## Pt7Cu4 (P-1), (010) facet, 13.8 Å thick film
MEAM (force field) results
E_surf: 1.93 J m⁻²

## HfZrAs2S2 (Imm2), (100) facet, 5.3 Å thick film
optB88-vdW results
remark: doubtful: it includes the strain energy of another functional's geometry
E_surf: 1.38 J m⁻²

## NbW3Mo6 (P21/m), (010) facet, 6.7 Å thick film
SevenNet-l3i5 (machine-learned potential) results
E_surf: 2.53 J m⁻²

## CaRh2Si2 (I4/mmm), (100) surface, 6.1 Å film
hybrid DFT (HSE06) results
remark: doubtful: it includes the strain energy of another functional's geometry
E_surf: 1.78 J m⁻²

## Ca8Mg2Rh (C2/m), (001) facet, 20.1 Å thick film
hybrid DFT (HSE06) results
remark: doubtful: it includes the strain energy of another functional's geometry
E_surf: 0.50 J m⁻²

## SrPd2GaSn (P4/nmm), (100) surface, 9.2 Å film
DFT-PBEsol results
E_surf: 0.92 J m⁻²

## iridium monoboride (Pnma), (010) facet, 7.6 Å thick film
PET-MAD-S 1.6 (machine-learned potential) results
E_surf: 2.47 J m⁻²

## LuZnSn2 (P4/nmm), (100) surface, 6.4 Å film
DFT (r2SCAN) results
E_surf: 0.98 J m⁻²